Calculated properties

bare Pt(111) as against amorphous SiO2 with 4.1 × 10¹⁴ OH/cm², initial uptake of Mo(C6H6)2 with no inhibitor, precursor gas at 10 Pa; transition-state theory on r2SCAN+rVV10 (no better than guessing on published processes) (remark: this method missed its lab check on sticking probabilities; first steps on ideal surfaces, not a film's selectivity; one patch of a glass that a learned potential made; the limits are for a further step that takes 1 s or no time; the slab has a lower form; this approach missed its lab check on selectivity; uptake on Pt(111) may be too high; uptake on SiO2 may be too low); lower limit of log10 of the uptake-rate ratio Pt(111)/SiO2 at 150 °C 4.4; lower limit of log10 of the uptake-rate ratio Pt(111)/SiO2 at 250 °C 4.4; lower limit of log10 of the uptake-rate ratio Pt(111)/SiO2 at 350 °C 4.4; upper limit of log10(R_Pt(111)/R_SiO2) for uptake at 150 °C 7.3; upper limit of log10(R_Pt(111)/R_SiO2) for uptake at 250 °C 9.4; upper limit of log10(R_Pt(111)/R_SiO2) for uptake at 350 °C 10.7
breakup of surface-bound CH3N into surface-bound CH2N and H fragments on (021)-oriented, Si-terminated C49 TiSi2 (crystal axes chosen so that a < c < b); RPBE//rev-vdW-DF2 (remark: not checked against measurements); reaction energy for separately adsorbed reactants and products 0.41 eV
monoclinic HfO2 [P21/c], C on O's site, on the O site with 3 Hf neighbours at a mean 2.08 Å, net spin 1 μB at charge +1 and 0 μB at charge 0, in a metastable form at charge 0; r²SCAN (remark: it has rearranged away from the named sites; one charge is never the lowest (negative U); the host also self-traps holes; such energies were too low in their lab check); vertical emission energy for radiative hole capture at charge state 0 1.25 eV; optical ionization energy (vertical) for hole detrapping from charge +1 3.91 eV
amorphous 10:1:1 indium-gallium-zinc oxide, O atom (bonded to 4 In; 3.53 Å from the defect) at an O vacancy holding two H (charge +2; as one H on metal and a hydroxyl; the missing O was bonded to 2 In, 1 Ga and 1 Zn; nearest metals In at 2.1 Å, Zn at 2.2 Å, In at 2.2 Å, Ga at 2.4 Å and Ga at 3.7 Å); LAK on r2SCAN geometries (remark: such values missed their lab check; a learned potential made the glass); C_Q(¹⁷O) 2.54 MHz
dissociation step *CHNH2 → *NH2 + *CH on the (110) facet of IrAl terminated by both Al and Ir; r2SCAN+rVV10//rev-vdW-DF2 (remark: not checked against measurements); reaction energy for separately adsorbed reactants and products 0.18 eV
the reaction MoF6* + Al* → MoF5* + AlF* on Mo(111); rev-vdW-DF2 (remark: this method puts whole depositions too far uphill); reaction energy for separately adsorbed reactants and products -2.54 eV
isolated neutral Se–Rb diatomic system, lowest-energy electronic solution found, vs. two non-interacting atoms; scalar-relativistic CCSD(T) (remark: not checked against measurements); E_int at R = 1.4 Å 34.77 eV; E_int at R = 1.5 Å 23.84 eV; E_int at R = 1.6 Å 16.56 eV; E_int at R = 1.8 Å 7.691 eV; E_int at R = 2 Å 2.821 eV; E_int at R = 2.2 Å 0.191 eV
isolated neutral O–F diatomic system, head-on impact, CM-frame energies, lowest electronic state obtained; scalar-relativistic r2SCAN (remark: not checked against measurements); minimum internuclear distance at a collision energy of 1 eV 1.050 angstrom; minimum internuclear distance at a collision energy of 3 eV 1.000 angstrom; minimum internuclear distance at a collision energy of 10 eV 0.898 angstrom; minimum internuclear distance at a collision energy of 100 eV 0.592 angstrom; minimum internuclear distance at a collision energy of 300 eV 0.4315 angstrom; minimum internuclear distance at a collision energy of 1000 eV 0.2653 angstrom
c-In2O3, F_i, charge 0, spin 1/2, about C1 symmetry, nucleus: In with 6 O at 2.11 to 2.24 Å, 4.64 Å from the atom with the most spin; DD-PBE0 on HSE06 geometries (remark: the isotropic part lacks core polarization); indium-115 isotropic HFC constant -20.2 MHz; anisotropic ¹¹⁵In hyperfine interaction constant b (A∥ = a + 2b) 1.29 MHz
β-Si3N4, Si_N–Mg_Si pair, charge 0, Cs symmetry, atom: the defect's Si, with 3 N as neighbours; r²SCAN; highest single-atom vibrational wavenumber with all other atoms frozen 426 1/cm; Einstein wavenumber along the intermediate principal axis (all other atoms fixed) 385 1/cm; lowest principal Einstein frequency of the atom with the rest of the lattice held fixed 272 1/cm
hydroxylated monoclinic ZrO2(-111), with 4.5 bridging OH per nm², reaction O-H* + Ru(PhEt)(Et-chd) → O-Ru(Et-chd)(PhEt·H)* (Ru(PhEt)(Et-chd) = (1-ethyl-1,4-cyclohexadiene)(ethylbenzene)ruthenium), 1.33 nm² cell; rev-vdW-DF2//r2SCAN+rVV10 (remark: r2SCAN+rVV10 missed its lab check on barriers; a higher saddle may lie on the way; a lower path may exist); E_TS − E_IS, with the adsorbed state as initial state (IS) 2.16 eV; energy of the transition state with respect to the separated reactants 1.28 eV
aqueous Si–N cleavage in a silicon nitride cluster model (ring Si(NH2)2NH(SiH2NH), site Si(NH2)2-NH, etchant HF), explicit solvation by 3 further H2O, 1 mol dm⁻³ etchant, by an associative mechanism; LC-ωPBE-D3(BJ)/SMD//B3LYP-D4 (remark: this method missed its lab check); ΔG of the reactant complex vs. separated reactants (25 °C) 0.2 kJ mol⁻¹; G(TS1) − G(separated reactants) for Si–F formation at 25 °C 8.0 kJ mol⁻¹; Gibbs energy change from the separated reactants to the first intermediate (adduct) at 25 °C -46.2 kJ mol⁻¹; Gibbs free energy of the second transition state (H transfer) relative to the separated reactants at 25 °C -28.3 kJ mol⁻¹; second-intermediate free energy referenced to the free reactants (adduct, 25 °C) -37.3 kJ mol⁻¹; Gibbs energy of the third activated complex (breaking of the Si-N bond and transfer of H) minus that of the separated reactants at 25 °C -34.6 kJ mol⁻¹
the reaction Al(CH3)2* + CoCl2* → Al(CH3)2Cl* + CoCl* on Al/Co-terminated CoAl(110); harmonic transition-state theory on r2SCAN+rVV10//rev-vdW-DF2 (remark: the same calculation in rev-vdW-DF2 missed its lab check on barriers; the energy of spin polarization is rev-vdW-DF2's; the saddle has no imaginary mode on a rigid slab; close to its periodic image, so may depend on the cell's size; may be too high, as its change with spin is borrowed; a lower path, on which other bonds change too, may exist; the barrier may be too low, as DFT didn't follow the whole path; the slab's lower magnetic state isn't used); log10 of the site-normalized forward rate constant in s⁻¹ at unit coverages, 200 °C 5.8; log10 of the site-normalized forward rate constant in s⁻¹ at unit coverages, 300 °C 6.8; log10 of the site-normalized forward rate constant in s⁻¹ at unit coverages, 400 °C 7.5
amorphous SiO2 after drying, with exposed, strained Si and a free OH coverage of 1.4 per nm², reaction O-H* + Ru(tmm)(CO)3 → O-Ru(CO)3(tmm·H)* (Ru(tmm)(CO)3 = tricarbonyl(trimethylenemethane)ruthenium), in-plane cell area 1.45 nm²; optB88-vdW//r2SCAN+rVV10 (remark: r2SCAN+rVV10 missed its lab check on barriers; a lower path may exist; one patch of a glass that a learned potential made; the saddle covers only part of the step; the saddle may be that of another motion; the slab has a lower form); E_TS − E_IS, with the adsorbed state as initial state (IS) 0.84 eV; energy of the transition state with respect to the separated reactants -0.05 eV
substitutional sulfur impurity on a host site 2.2 Å below the stepped (211) face of iridium; rev-vdW-DF2 (remark: this method missed its lab check on pure metals; metastable, as the impurity lies over 1 eV lower away from the site); reaction energy for substituting S for Ir, consuming H2S(g) and releasing H2(g) and Ir(s) 1.83 eV; segregation energy E_seg with respect to the same type of site at a depth of 4.6 Å (negative if this site is favoured) -0.58 eV
zincblende InP, V_P–V_In pair, charge 0, atom: In with 3 P at 2.49 to 2.52 Å, 3.1 Å from the defect; HSE06 ΔSCF on r2SCAN geometries (remark: such values missed their lab check, which had only other elements; one k-point can split like atoms by about 0.3 eV); In 3d BE shift vs. pristine crystal 0.77 eV